Calculated properties

compound, space group, functional, density [g/cm³], cohesive energy [eV/atom], states at Fermi level [per eV per atom]
Ti4ON3, Pm-3m, PBE, 5.38, 6.88, 0.49